Calculations on aqueous [MoO2F(OH)(H2O)2] (distorted octahedral, singlet) with ωB97M-V/SMD//B3LYP-D4 with no outer waters yield a Wiberg bond order of the Mo–F bond of 0.55, a lowest Mo–oxo Wiberg bond index of 1.73, a highest Wiberg bond index between molybdenum and an oxo oxygen of 1.76, a molybdenum–hydroxo Wiberg bond order (WBO) of 0.78, a lowest Mo–H2O bond order (Wiberg) of 0.17 and a largest Mo–O(water) Wiberg bond index of 0.19.
With ωB97M-V/SMD//B3LYP-D4 with no outer waters, we obtain for [MoF(OH)₄(H₂O)]− in water (distorted octahedral, triplet) a Wiberg bond order of the Mo–F bond of 0.43, a smallest Mo–O(hydroxide) Wiberg bond index (WBI) of 0.55, a maximum Mo–OH Wiberg bond index of 0.82 and a Mo–OH2 Wiberg bond index of 0.21.